Mg<sub>6</sub>Sb<sub>3</sub>As (space group Cm, #8) by PET-MAD-S 1.6 (machine-learned potential) (remark: doubtful: the cell and its end members may not have kept one structure) -> energy of mixing from Mg3Sb2 and Mg3As2 in the P-3m1 structure 15.60 meV/atom